* trigonal Fe2Ga2S5 (P-3m1, No. 164): HSE06 calculated band-gap energy 1.86 eV
* orthorhombic Cs6Li5AlAs2Te2S2 (Pccm, No. 49): HSE06 calculated band-gap energy 2.36 eV